triclinic C8H7CoN3OS2 (P-1) by r2SCAN+rVV10 → elastic tensor component C45 -2.5 GPa, elastic tensor component C46 -1.1 GPa, elastic tensor component C56 -0.3 GPa